[HSE06 (partly with r2SCAN force constants) + T-matrix and Boltzmann transport] 4H-SiC, zinc dopant on a silicon site, polytype: 4H, site: Si (hexagonal), charge: -1, unpaired electrons: 1, defect conc.: 1E20/cm³, free-carrier scattering: not included (remark: the same calculation in r2SCAN missed its lab check on dopants that give free carriers; the defect's scattering is probably a little low; leaves out scattering by the defect's spin or reorientation; rough, as its electronic state depends on the k-points): lattice thermal conductivity at 300 K (perpendicular to c) = 192 W/(m K), lattice thermal conductivity at 300 K (along c) = 175 W/(m K)
[r2SCAN + T-matrix and Boltzmann transport] ZnInGaO4 (R3m, #160), lead dopant on an indium site, orientationally averaged, ordered configuration, 1×10²⁰ cm⁻³ defects in the +1 charge state, without scattering by free carriers (remark: this method missed its lab check on dopants that give free carriers; the defect's scattering is probably a little low; the real, disordered material conducts heat much less well): lattice thermal conductivity at 300 K (with only the defect's force-constant change) = 23.4 W/(m K)